* Y2ZrO5 (P-1, no. 2): DFT (LDA) (remark: without LO-TO splitting) top optical phonon 721 cm-1